Computed values

formula  symmetry  case  theory  remark  result
TiMo₅  P2/m  -  LDA  -  density of states within about 0.4 eV of the Fermi level 0.540 states/eV per atom
SnPtSSe₃  P3m1  -  LDA  -  density of states within about 0.2 eV of the Fermi level 0.132 states/eV per atom
Zn₂SnSe₄  I-4  under an applied pressure of 6 GPa  r2SCAN  -  computed smallest direct gap 1.397 eV
CaZnBi  I4/mmm  -  TPSS  -  density of states within about 0.2 eV of the Fermi level 0.289 states/eV per atom
Au2AgIn  I4/mmm  -  PBEsol  -  bulk modulus 128 GPa
TaNbMo2  F-43m  -  HSEsol+SOC  doubtful: it includes the strain energy of another functional's geometry  energy relative to the P4/mmm structure 83.46 meV/atom
MgNi₂Ga  P4/mmm  -  vdW-DF2  -  lowest optical phonon at the zone centre (negative if imaginary) 133.3 cm⁻¹
Ti₂InSi  P4/mmm  -  r2SCAN  -  volume 16.6 Å³/atom
Mg2Cd4SeSTe4  Cm  -  PBEsol  -  bulk modulus 42 GPa
TaZr₂Se₆  P-3m1  -  LDA  -  density of states within about 0.2 eV of the Fermi level 0.356 states/eV per atom
Sr₂AgAl  C2  -  PBEsol  -  computed band gap 0.00 eV
YInSi₂O₇  C2  -  PBEsol  -  bulk modulus 147 GPa
CaCu₂GeS₄  I222  -  PBEsol  -  formation energy -0.77 eV/atom
Ti₃Sn₂S₅Se₅  P3m1  -  LDA  -  density of states within about 0.4 eV of the Fermi level 0.292 states/eV per atom
InNbCu₄  F-43m  -  vdW-DF-cx  doubtful: a missing or small moment may come from starting with too little spin, or none  density of states within about 0.2 eV of the Fermi level 1.196 states/eV per atom; largest spin moment on one atom 0.001 μB
Sc₂HfCu  P4/mmm  [001] axis strained uniaxially by +0.5%  LAK  -  density of states within about 0.2 eV of the Fermi level 0.990 states/eV per atom; mean Fermi velocity 2.873 10⁵ m/s